Calculations on ZrO2(-111) (monoclinic, initially bare) after O → S substitution at 1.5 nm⁻² (1.33 nm² cell) with r2SCAN+rVV10 (remark: from a provisional projection) yield an average ICOHP of the S-Zr bonds for added S coordinated to 3 Zr of -3.44 eV and an avg. S-Zr bond order from ICOBI, added S on 3 Zr of 0.64.